Relaxed structures from a DFT study of Ti substituting for Si at the coincidence interface of C54 TiSi2(001) with N-terminated TiN(111)

They can include metastable forms and reference structures, such as a clean host or a free molecule. Learned potentials proposed many of the starting structures, and made any amorphous part.

A periodic cell (N76Si79Ti98), relaxed in r2SCAN with the first 59 atoms held:
253
Lattice="11.873 4.1324 0 2.3153 12.3972 0 0.3063 0.0938 21.0042" pbc="T T T"
Ti 1.578 0.713 17.341
Ti 7.681 5.336 17.333
Ti 9.275 7.725 17.336
Ti 6.421 7.929 17.324
Ti 3.5 8.15 17.324
Ti 5.175 10.5 17.3
Ti 6.746 12.921 17.267
Ti 6.043 2.951 17.36
Ti 3.167 3.127 17.389
Ti 10.599 5.1 17.385
Ti 4.798 5.538 17.368
Ti 1.856 5.755 17.435
Ti 12.162 7.48 17.368
Ti 10.864 10.109 17.398
Ti 7.993 10.312 17.367
Ti 2.295 10.737 17.427
Ti 12.488 12.507 17.434
Ti 9.603 12.75 17.401
Ti 11.27 15.127 17.386
N 4.554 2.164 18.408
N 10.671 6.753 18.432
N 7.794 7.007 18.414
N 2.052 7.411 18.446
N 1.678 2.338 18.463
N 6.182 4.607 18.523
N 6.521 9.55 18.486
N 5.36 12.186 18.52
N 9.073 4.479 18.644
N 9.327 9.389 18.632
N 3.772 9.729 18.599
N 10.901 11.841 18.568
N 8.017 12.063 18.587
N 9.78 14.42 18.577
N 14.333 16.489 18.624
N 12.162 9.112 18.674
N 12.675 14.261 18.685
N 3.288 4.793 19.037
N 4.884 7.175 19.005
Ti 4.228 11.303 19.947
Si 6.691 12.444 19.869
Si 4.202 8.616 19.964
Ti 9.151 11.1 19.983
Si 9.044 5.598 20.117
Ti 6.818 7.095 20.14
Ti 11.35 15.359 20.13
Si 1.913 1.937 20.195
Ti 4.386 2.995 20.168
Si 6.701 4.378 20.225
Si 4.327 5.831 20.167
Ti 11.506 7.205 20.189
Si 9.211 8.439 20.199
Si 6.61 9.917 20.213
Si 9.079 14.273 20.209
Si 11.72 4.642 20.271
Ti 1.909 7.104 20.342
Si 11.635 9.757 20.302
Si 11.436 12.152 20.262
Si 13.279 13.705 20.264
Si 2.072 4.324 20.4
Ti 2.789 9.048 1.193
Ti 7.584 9.052 1.248
Si 7.553 11.809 1.226
Ti 5.236 13.234 1.179
Ti 9.973 4.931 1.282
Ti 5.223 4.971 1.296
Si 5.192 7.692 1.292
Si 9.97 10.422 1.339
Si 5.209 10.565 1.268
Si 2.757 11.762 1.27
Ti 9.934 13.185 1.269
Si 12.341 14.663 1.33
Si 5.272 2.222 1.399
Si 0.552 2.25 1.408
Si 7.544 3.528 1.364
Si 2.885 3.575 1.395
Si 2.919 6.307 1.352
Si 7.677 6.336 1.357
Si 9.937 7.632 1.379
Ti 12.392 9.075 1.448
Si 12.276 11.747 1.498
Ti 0.499 0.781 3.444
Si 2.885 2.185 3.435
Si 2.817 7.672 3.417
Si 7.608 7.651 3.439
Ti 5.222 9.093 3.377
Si 2.887 10.456 3.403
Si 7.622 10.469 3.371
Si 5.147 11.84 3.378
Si 5.177 3.546 3.487
Si 9.915 3.547 3.473
Ti 7.603 4.929 3.504
Ti 2.843 4.958 3.498
Si 10.024 6.317 3.484
Si 5.265 6.367 3.452
Si 12.292 7.662 3.519
Ti 9.987 9.05 3.478
Si 9.953 11.777 3.478
Ti 7.544 13.191 3.487
Ti 12.313 13.232 3.477
Si 9.956 14.599 3.484
Si 12.391 10.484 3.564
Si 6.435 8.36 5.472
Si 1.808 8.544 5.49
Si 4.037 9.748 5.525
Si 8.766 9.767 5.532
Ti 6.419 11.199 5.502
Si 3.973 1.6 5.623
Ti 1.623 2.845 5.579
Si 4.023 4.246 5.641
Si 8.833 4.228 5.635
Si 11.137 5.443 5.566
Si 1.553 5.466 5.629
Si 6.322 5.552 5.607
Ti 4.02 7.024 5.639
Si 11.196 8.468 5.637
Si 4.035 12.503 5.551
Si 8.822 12.541 5.599
Si 11.107 13.86 5.641
Ti 13.509 15.24 5.579
Ti 6.384 2.866 5.693
Ti 8.824 6.966 5.66
Ti 11.176 11.084 5.719
Si 1.789 7.181 7.445
Si 11.149 6.835 7.486
Si 6.339 9.685 7.457
Si 8.454 8.504 7.611
Si 2.506 1.568 7.658
Ti 6.359 6.999 7.672
Ti 8.789 11.042 7.687
Ti 4.072 11.119 7.665
Si 4.694 2.984 7.791
Si 11.303 4.024 7.792
Si 8.789 5.517 7.848
Si 3.773 5.647 7.761
Si 4.203 8.555 7.832
Si 11.057 12.595 7.752
Si 8.842 13.76 7.811
Si 13.568 13.899 7.77
Ti 11.18 15.238 7.834
Si 1.665 3.921 7.867
Si 6.667 4.405 7.882
Si 6.413 12.049 8.021
Si 11.466 10.247 8.313
Si 9.643 9.257 9.511
Si 8.07 7.002 9.553
Si 5.674 8.141 9.742
Ti 1.88 5.779 9.816
Si 7.591 10.878 9.807
Ti 3.174 3.063 9.933
Ti 12.53 12.473 9.886
Ti 6.094 2.9 10.002
Ti 10.444 5.109 9.956
Ti 4.978 5.52 9.976
Ti 12.085 7.579 9.969
Ti 2.274 10.87 10.028
Ti 9.698 12.666 9.983
Si 4.886 10.887 10.087
Si 11.26 15.181 10.275
N 6.299 9.732 10.501
N 3.338 4.821 11.003
N 4.57 2.199 11.105
N 1.662 2.454 11.094
N 10.681 6.752 11.135
N 4.992 7.257 11.106
N 2.013 7.422 11.066
N 12.328 9.143 11.131
N 8.126 11.907 11.127
N 12.577 14.217 11.133
N 11.868 4.183 11.172
N 9.071 4.298 11.226
N 6.211 4.569 11.165
N 7.823 7.024 11.248
N 9.357 9.382 11.227
N 3.672 9.924 11.174
N 11.039 11.818 11.162
N 9.839 14.391 11.169
N 5.242 12.13 11.261
Ti 3.364 6.503 12.244
Ti 3.057 1.466 12.25
Ti 12.113 5.812 12.301
Ti 10.841 8.403 12.33
Ti 2.148 9.055 12.296
Ti 12.358 10.801 12.311
Ti 8.216 13.659 12.325
Ti 7.502 3.688 12.422
Ti 4.652 3.902 12.388
Ti 1.867 4.13 12.353
Ti 9.238 6.033 12.351
Ti 6.326 6.23 12.385
Ti 7.975 8.618 12.445
Ti 4.942 8.877 12.408
Ti 9.582 11.039 12.372
Ti 3.703 11.544 12.446
Ti 6.652 11.322 12.451
Ti 11.156 13.425 12.465
Ti 12.771 15.822 12.522
N 1.572 0.782 13.638
N 6.044 2.926 13.623
N 3.171 3.14 13.609
N 10.58 5.118 13.639
N 7.696 5.317 13.639
N 4.779 5.552 13.601
N 1.917 5.771 13.604
N 12.193 7.511 13.605
N 9.298 7.714 13.62
N 6.398 7.934 13.596
N 3.515 8.133 13.593
N 10.918 10.092 13.638
N 8.035 10.314 13.612
N 5.136 10.534 13.621
N 12.53 12.482 13.633
N 9.634 12.717 13.625
N 6.747 12.94 13.609
N 2.26 10.718 13.654
N 11.254 15.105 13.693
Ti 4.555 2.216 14.836
Ti 4.917 7.193 14.832
Ti 8.156 11.96 14.847
Ti 5.244 12.189 14.844
Ti 1.672 2.44 14.869
Ti 11.927 4.158 14.919
Ti 9.062 4.375 14.896
Ti 6.166 4.589 14.916
Ti 3.304 4.828 14.889
Ti 10.666 6.769 14.878
Ti 7.761 6.97 14.86
Ti 2.035 7.406 14.888
Ti 12.293 9.18 14.893
Ti 9.404 9.402 14.862
Ti 6.518 9.578 14.875
Ti 3.635 9.823 14.878
Ti 11.025 11.77 14.934
Ti 12.658 14.157 14.928
Ti 9.771 14.383 14.887
N 3.055 1.491 16.078
N 7.567 3.646 16.128
N 4.66 3.875 16.125
N 1.797 4.1 16.131
N 12.066 5.827 16.114
N 9.186 6.047 16.123
N 6.265 6.25 16.115
N 3.402 6.469 16.142
N 10.791 8.457 16.114
N 7.896 8.649 16.087
N 5.021 8.841 16.078
N 6.645 11.251 16.055
N 3.766 11.462 16.131
N 8.257 13.669 16.083
N 2.137 9.072 16.152
N 12.404 10.835 16.164
N 9.508 11.058 16.152
N 11.13 13.449 16.159
N 12.769 15.821 16.159

A periodic cell (N76Si80Ti97), relaxed in r2SCAN with the first 59 atoms held:
253
Lattice="11.873 4.1324 0 2.3153 12.3972 0 0.3063 0.0938 21.0042" pbc="T T T"
Ti 1.578 0.713 17.341
Ti 7.681 5.336 17.333
Ti 9.275 7.725 17.336
Ti 6.421 7.929 17.324
Ti 3.5 8.15 17.324
Ti 5.175 10.5 17.3
Ti 6.746 12.921 17.267
Ti 6.043 2.951 17.36
Ti 3.167 3.127 17.389
Ti 10.599 5.1 17.385
Ti 4.798 5.538 17.368
Ti 1.856 5.755 17.435
Ti 12.162 7.48 17.368
Ti 10.864 10.109 17.398
Ti 7.993 10.312 17.367
Ti 2.295 10.737 17.427
Ti 12.488 12.507 17.434
Ti 9.603 12.75 17.401
Ti 11.27 15.127 17.386
N 4.554 2.164 18.408
N 10.671 6.753 18.432
N 7.794 7.007 18.414
N 2.052 7.411 18.446
N 1.678 2.338 18.463
N 6.182 4.607 18.523
N 6.521 9.55 18.486
N 5.36 12.186 18.52
N 9.073 4.479 18.644
N 9.327 9.389 18.632
N 3.772 9.729 18.599
N 10.901 11.841 18.568
N 8.017 12.063 18.587
N 9.78 14.42 18.577
N 14.333 16.489 18.624
N 12.162 9.112 18.674
N 12.675 14.261 18.685
N 3.288 4.793 19.037
N 4.884 7.175 19.005
Ti 4.228 11.303 19.947
Si 6.691 12.444 19.869
Si 4.202 8.616 19.964
Ti 9.151 11.1 19.983
Si 9.044 5.598 20.117
Ti 6.818 7.095 20.14
Ti 11.35 15.359 20.13
Si 1.913 1.937 20.195
Ti 4.386 2.995 20.168
Si 6.701 4.378 20.225
Si 4.327 5.831 20.167
Ti 11.506 7.205 20.189
Si 9.211 8.439 20.199
Si 6.61 9.917 20.213
Si 9.079 14.273 20.209
Si 11.72 4.642 20.271
Ti 1.909 7.104 20.342
Si 11.635 9.757 20.302
Si 11.436 12.152 20.262
Si 13.279 13.705 20.264
Si 2.072 4.324 20.4
Ti 2.788 9.055 1.202
Ti 7.584 9.056 1.249
Si 7.551 11.814 1.228
Ti 5.235 13.237 1.181
Ti 9.973 4.931 1.29
Ti 5.223 4.977 1.299
Si 5.191 7.701 1.299
Si 9.969 10.426 1.339
Si 5.21 10.567 1.274
Si 2.753 11.763 1.278
Ti 9.935 13.189 1.272
Si 12.343 14.665 1.336
Si 0.55 2.249 1.409
Si 5.272 2.226 1.401
Si 7.546 3.531 1.367
Si 2.886 3.579 1.396
Si 2.921 6.317 1.357
Si 7.675 6.341 1.359
Si 9.937 7.633 1.38
Ti 12.391 9.079 1.449
Si 12.276 11.752 1.499
Si 2.885 2.19 3.438
Si 2.803 7.684 3.439
Si 7.595 7.659 3.438
Ti 5.207 9.104 3.393
Si 2.876 10.469 3.432
Si 7.615 10.475 3.37
Si 5.137 11.843 3.385
Ti 0.499 0.786 3.455
Si 9.921 3.545 3.496
Si 5.172 3.552 3.49
Ti 7.596 4.936 3.505
Ti 2.836 4.963 3.501
Si 10.018 6.321 3.486
Si 5.253 6.376 3.46
Si 12.291 7.666 3.518
Ti 9.982 9.053 3.476
Si 9.953 11.781 3.479
Ti 7.541 13.196 3.488
Ti 12.308 13.235 3.482
Si 9.957 14.604 3.49
Si 12.389 10.489 3.565
Si 6.435 8.378 5.478
Si 1.794 8.564 5.512
Si 8.762 9.776 5.528
Ti 6.421 11.21 5.504
Si 3.962 1.59 5.629
Ti 1.618 2.85 5.579
Si 8.814 4.241 5.635
Si 4.015 4.255 5.642
Si 1.554 5.479 5.64
Si 11.136 5.458 5.573
Si 6.311 5.564 5.608
Si 11.193 8.479 5.631
Si 4.032 9.773 5.563
Si 4.041 12.512 5.572
Si 8.82 12.543 5.597
Si 11.116 13.863 5.648
Ti 6.376 2.875 5.699
Ti 4.015 7.043 5.655
Ti 8.815 6.978 5.653
Ti 11.175 11.092 5.722
Ti 13.51 15.249 5.654
Si 11.13 6.869 7.48
Si 1.798 7.215 7.465
Si 6.318 9.704 7.463
Si 8.433 8.514 7.603
Si 2.478 1.588 7.675
Ti 6.335 7.02 7.672
Ti 8.777 11.046 7.686
Ti 4.023 11.166 7.736
Si 4.682 2.975 7.789
Si 11.246 4.111 7.8
Si 8.755 5.536 7.835
Si 3.758 5.645 7.764
Si 11.045 12.598 7.757
Si 8.827 13.754 7.812
Ti 11.126 15.26 7.81
Si 1.66 3.937 7.861
Si 6.637 4.423 7.887
Si 4.172 8.582 7.856
Si 13.564 13.949 7.89
Si 6.398 12.065 8.015
Si 11.46 10.25 8.311
Si 8.055 7.016 9.547
Si 9.636 9.254 9.503
Si 5.657 8.148 9.741
Ti 1.879 5.777 9.82
Si 7.573 10.884 9.806
Ti 3.176 3.063 9.932
Ti 10.415 5.131 9.937
Ti 12.546 12.462 9.871
Ti 6.104 2.898 10.001
Ti 4.976 5.522 9.977
Ti 12.087 7.574 9.957
Ti 9.7 12.655 9.979
Si 2.339 10.892 10.085
Si 4.874 10.885 10.094
Si 11.28 15.185 10.25
N 6.282 9.732 10.522
N 3.34 4.817 11.004
N 12.678 14.282 11.045
N 4.575 2.199 11.101
N 1.666 2.446 11.088
N 10.685 6.74 11.123
N 4.983 7.26 11.105
N 2.02 7.424 11.071
N 12.33 9.138 11.127
N 3.589 9.973 11.099
N 8.127 11.904 11.124
N 14.179 16.492 11.122
N 9.08 4.296 11.22
N 6.213 4.568 11.161
N 7.818 7.025 11.244
N 9.361 9.378 11.22
N 11.054 11.83 11.155
N 9.869 14.388 11.152
N 5.229 12.128 11.263
Ti 3.063 1.462 12.248
Ti 3.366 6.498 12.246
Ti 12.125 5.812 12.282
Ti 9.24 6.032 12.342
Ti 10.846 8.398 12.325
Ti 2.142 9.033 12.336
Ti 12.36 10.802 12.303
Ti 8.224 13.657 12.318
Ti 7.51 3.687 12.413
Ti 4.657 3.9 12.386
Ti 1.868 4.125 12.351
Ti 6.327 6.229 12.38
Ti 7.979 8.62 12.439
Ti 4.962 8.863 12.407
Ti 9.585 11.035 12.369
Ti 6.651 11.318 12.446
Ti 3.714 11.541 12.477
Ti 11.141 13.423 12.47
Ti 12.764 15.834 12.545
N 1.571 0.782 13.631
N 6.048 2.924 13.619
N 3.174 3.138 13.608
N 10.588 5.12 13.63
N 7.697 5.316 13.634
N 4.781 5.549 13.601
N 1.916 5.766 13.603
N 12.196 7.501 13.595
N 9.298 7.714 13.616
N 6.398 7.933 13.59
N 3.517 8.131 13.592
N 10.919 10.089 13.634
N 8.038 10.314 13.609
N 5.134 10.529 13.61
N 12.53 12.481 13.629
N 9.639 12.718 13.62
N 6.752 12.94 13.605
N 2.257 10.717 13.657
N 11.255 15.1 13.682
Ti 4.557 2.217 14.837
Ti 4.911 7.197 14.823
Ti 8.163 11.963 14.842
Ti 5.245 12.186 14.84
Ti 1.671 2.429 14.857
Ti 11.927 4.154 14.916
Ti 9.065 4.372 14.89
Ti 6.168 4.588 14.916
Ti 3.305 4.826 14.89
Ti 10.664 6.76 14.868
Ti 7.758 6.973 14.855
Ti 2.035 7.404 14.886
Ti 12.292 9.173 14.886
Ti 9.405 9.402 14.864
Ti 6.512 9.584 14.865
Ti 3.636 9.822 14.876
Ti 11.033 11.772 14.926
Ti 12.662 14.157 14.928
Ti 9.779 14.386 14.88
N 3.057 1.492 16.076
N 7.567 3.647 16.128
N 4.661 3.875 16.124
N 1.797 4.097 16.128
N 12.066 5.824 16.112
N 9.183 6.047 16.12
N 6.263 6.252 16.112
N 3.402 6.468 16.143
N 10.791 8.453 16.111
N 7.894 8.65 16.084
N 5.021 8.841 16.077
N 9.511 11.059 16.148
N 6.649 11.253 16.053
N 3.767 11.462 16.131
N 8.259 13.67 16.081
N 2.138 9.071 16.152
N 12.404 10.828 16.163
N 11.132 13.449 16.158
N 12.769 15.82 16.16

A periodic cell (N76Si79Ti98), relaxed in r2SCAN with the first 59 atoms held:
253
Lattice="11.873 4.1324 0 2.3153 12.3972 0 0.3063 0.0938 21.0042" pbc="T T T"
Ti 1.578 0.713 17.341
Ti 7.681 5.336 17.333
Ti 9.275 7.725 17.336
Ti 6.421 7.929 17.324
Ti 3.5 8.15 17.324
Ti 5.175 10.5 17.3
Ti 6.746 12.921 17.267
Ti 6.043 2.951 17.36
Ti 3.167 3.127 17.389
Ti 10.599 5.1 17.385
Ti 4.798 5.538 17.368
Ti 1.856 5.755 17.435
Ti 12.162 7.48 17.368
Ti 10.864 10.109 17.398
Ti 7.993 10.312 17.367
Ti 2.295 10.737 17.427
Ti 12.488 12.507 17.434
Ti 9.603 12.75 17.401
Ti 11.27 15.127 17.386
N 4.554 2.164 18.408
N 10.671 6.753 18.432
N 7.794 7.007 18.414
N 2.052 7.411 18.446
N 1.678 2.338 18.463
N 6.182 4.607 18.523
N 6.521 9.55 18.486
N 5.36 12.186 18.52
N 9.073 4.479 18.644
N 9.327 9.389 18.632
N 3.772 9.729 18.599
N 10.901 11.841 18.568
N 8.017 12.063 18.587
N 9.78 14.42 18.577
N 14.333 16.489 18.624
N 12.162 9.112 18.674
N 12.675 14.261 18.685
N 3.288 4.793 19.037
N 4.884 7.175 19.005
Ti 4.228 11.303 19.947
Si 6.691 12.444 19.869
Si 4.202 8.616 19.964
Ti 9.151 11.1 19.983
Si 9.044 5.598 20.117
Ti 6.818 7.095 20.14
Ti 11.35 15.359 20.13
Si 1.913 1.937 20.195
Ti 4.386 2.995 20.168
Si 6.701 4.378 20.225
Si 4.327 5.831 20.167
Ti 11.506 7.205 20.189
Si 9.211 8.439 20.199
Si 6.61 9.917 20.213
Si 9.079 14.273 20.209
Si 11.72 4.642 20.271
Ti 1.909 7.104 20.342
Si 11.635 9.757 20.302
Si 11.436 12.152 20.262
Si 13.279 13.705 20.264
Si 2.072 4.324 20.4
Ti 2.788 9.043 1.196
Ti 7.582 9.036 1.243
Si 7.55 11.791 1.208
Ti 5.233 13.229 1.165
Ti 9.974 4.923 1.292
Ti 5.222 4.962 1.295
Si 5.188 7.686 1.297
Si 9.971 10.416 1.337
Si 5.195 10.545 1.263
Si 2.75 11.751 1.273
Ti 9.928 13.178 1.268
Si 12.333 14.643 1.349
Si 0.545 2.229 1.401
Si 5.268 2.229 1.393
Si 7.546 3.52 1.371
Si 2.88 3.563 1.393
Si 2.921 6.311 1.365
Si 7.68 6.337 1.371
Si 9.938 7.629 1.385
Ti 12.394 9.069 1.451
Si 12.276 11.748 1.516
Si 7.649 10.457 3.34
Si 5.13 11.84 3.349
Ti 0.48 0.774 3.447
Si 2.898 2.174 3.44
Si 5.277 6.348 3.447
Si 2.8 7.684 3.448
Ti 5.217 9.085 3.389
Si 2.872 10.441 3.421
Ti 7.553 13.177 3.443
Si 5.169 3.532 3.502
Si 9.909 3.54 3.489
Ti 2.859 4.936 3.502
Ti 7.598 4.919 3.509
Si 10.008 6.327 3.494
Si 7.593 7.65 3.467
Si 12.362 7.619 3.498
Ti 10.001 9.043 3.487
Si 9.956 11.776 3.467
Ti 12.331 13.212 3.529
Si 9.951 14.581 3.501
Si 12.414 10.458 3.578
Ti 6.413 11.158 5.419
Si 6.461 8.43 5.538
Si 11.274 8.406 5.55
Si 4 9.743 5.531
Si 8.73 9.742 5.546
Si 4.052 12.521 5.538
Si 3.947 1.427 5.586
Si 8.8 4.212 5.647
Si 11.103 5.436 5.565
Si 6.33 5.56 5.627
Ti 4.09 7.054 5.596
Si 8.786 12.508 5.584
Ti 13.493 15.2 5.603
Ti 1.631 2.836 5.657
Ti 6.348 2.846 5.706
Si 4.037 4.274 5.659
Si 1.717 5.591 5.681
Ti 8.799 6.971 5.692
Si 1.79 8.407 5.659
Ti 11.151 11.066 5.698
Si 11.082 13.825 5.68
Si 10.956 6.802 7.528
Si 6.415 9.855 7.573
Ti 4.034 11.188 7.643
Si 11.236 4.098 7.734
Ti 6.368 7.008 7.696
Si 10.83 9.439 7.674
Ti 8.72 11.071 7.724
Si 6.443 12.307 7.685
Si 4.556 2.904 7.775
Si 2.16 4.036 7.816
Si 8.691 5.474 7.85
Si 8.502 8.532 7.834
Si 4.367 8.618 7.838
Si 12.836 11.097 7.775
Si 10.925 12.5 7.827
Si 8.729 13.741 7.827
Ti 11.08 15.207 7.835
Si 6.544 4.396 7.871
Si 3.634 6.169 7.851
Si 13.427 13.97 7.862
Si 2.203 1.431 7.971
Si 8.097 6.965 9.562
Si 3.285 9.744 9.561
Ti 10.466 5.127 9.92
Ti 1.973 5.826 9.868
Ti 12.196 7.477 9.879
Si 5.774 8.203 9.853
Si 3.895 12.282 9.928
Ti 12.57 12.62 9.93
Ti 6.091 2.941 10.011
Ti 3.207 3.058 9.987
Ti 4.977 5.543 9.971
Ti 10.832 10.18 10.014
Ti 9.581 12.738 10.003
Si 8.05 10.392 10.136
Si 11.315 15.16 10.282
N 6.605 9.5 10.83
N 12.02 4.204 11.013
N 3.353 4.843 11.031
N 12.275 9.176 11.01
N 4.582 2.221 11.138
N 1.681 2.484 11.143
N 10.719 6.752 11.083
N 5.008 7.232 11.123
N 2.008 7.448 11.104
N 9.332 9.477 11.142
N 11.01 11.821 11.137
N 9.117 4.299 11.204
N 6.219 4.586 11.178
N 8.118 11.902 11.158
N 5.14 12.213 11.166
N 12.547 14.225 11.216
N 9.831 14.426 11.182
N 7.858 6.975 11.259
N 3.615 9.794 11.265
Ti 3.063 1.515 12.314
Ti 1.802 4.166 12.324
Ti 12.13 5.856 12.344
Ti 9.266 6.03 12.329
Ti 3.373 6.522 12.279
Ti 10.791 8.408 12.282
Ti 12.354 10.822 12.346
Ti 6.546 11.338 12.284
Ti 8.197 13.66 12.332
Ti 7.537 3.692 12.421
Ti 4.658 3.925 12.405
Ti 6.345 6.222 12.393
Ti 7.948 8.643 12.39
Ti 5.003 8.871 12.402
Ti 2.114 9.054 12.362
Ti 3.714 11.477 12.425
Ti 11.094 13.387 12.446
Ti 9.541 11.075 12.457
Ti 12.833 15.809 12.452
N 1.565 0.772 13.629
N 6.053 2.934 13.62
N 3.156 3.174 13.61
N 10.602 5.106 13.614
N 7.718 5.318 13.639
N 4.785 5.56 13.615
N 1.91 5.784 13.622
N 12.181 7.531 13.589
N 9.309 7.71 13.606
N 6.416 7.928 13.6
N 3.518 8.139 13.607
N 10.901 10.093 13.647
N 7.997 10.324 13.597
N 5.14 10.535 13.593
N 6.73 12.938 13.59
N 2.262 10.724 13.665
N 12.505 12.483 13.654
N 9.612 12.732 13.67
N 11.277 15.105 13.669
Ti 4.56 2.224 14.847
Ti 7.777 6.979 14.845
Ti 4.915 7.189 14.845
Ti 8.137 11.965 14.839
Ti 5.237 12.193 14.822
Ti 1.678 2.443 14.873
Ti 11.929 4.16 14.912
Ti 9.083 4.39 14.889
Ti 6.176 4.593 14.918
Ti 3.302 4.829 14.89
Ti 10.672 6.77 14.857
Ti 2.035 7.406 14.921
Ti 12.284 9.168 14.885
Ti 9.408 9.392 14.875
Ti 6.519 9.591 14.854
Ti 3.639 9.822 14.861
Ti 11.025 11.776 14.95
Ti 12.657 14.165 14.916
Ti 9.768 14.393 14.893
N 3.056 1.493 16.074
N 7.575 3.652 16.123
N 4.663 3.88 16.124
N 1.796 4.101 16.134
N 12.068 5.826 16.11
N 9.19 6.051 16.121
N 6.274 6.254 16.114
N 3.403 6.468 16.147
N 10.791 8.456 16.115
N 7.891 8.653 16.082
N 5.023 8.846 16.074
N 6.638 11.253 16.051
N 3.769 11.463 16.125
N 8.256 13.673 16.083
N 2.136 9.077 16.153
N 12.398 10.828 16.17
N 9.498 11.059 16.151
N 11.132 13.455 16.161
N 12.773 15.822 16.155
